compound, space group, case, theory, remark, bulk resistivity at room temperature [micro-ohm cm], experimental value
ScZr2N3, P-3m1, -, DFT (r2SCAN), -, 17, -
Al₃Mg, Pm-3m, on the lattice of MgGa3, DFT-PBEsol, -, 4, -
Co₂IrNb, P4/mmm, +1.6% biaxial strain in the (110) plane, DFT-PBEsol, -, 13, -
ordered Zr₀.₅Ti₀.₅B₂, P6/mmm, 1 + 1 superlattice, DFT (r2SCAN), doubtful: two programs disagree under PBEsol, 6, -
W₂VC₂N, Amm2, on the lattice of NbW2C2N, DFT-PBEsol, doubtful, 24, -
Mg2AuAg, P4/mmm, -, DFT-PBEsol, -, 5, -
Ta, Im-3m, -, DFT-PBEsol, -, 13, resistivity = 13.5 μΩ cm (bulk)
Pd₂InAu, Pmm2, -, DFT-PBEsol, -, 6, -
InScLuMg, F-43m, -, DFT (r2SCAN), -, 23, -
Zr3Cu2AuAl3, P-62m, -, DFT-PBEsol, doubtful, 122, -
RuWNbC₃, Cm, -, DFT-PBEsol, -, 35, -
Al₅RhLa, P4/mmm, -, DFT (r2SCAN), -, 13, -
PtPdRuTi, Pmmm, -, DFT (r2SCAN), -, 21, -
Al₂Ag₃TaTi₄, P4mm, -, DFT (r2SCAN), -, 43, -
ZrPd2In, P63/mmc, -, DFT-PBEsol, -, 23, -
C14 Be2Mo, P63/mmc, -, DFT (r2SCAN), -, 24, -